Compound, Space group, Case, Method, Surface energy [J/m²]
CdVO3, Pnma, "(100) surface, 21.4 Å film", r2SCAN, 0.78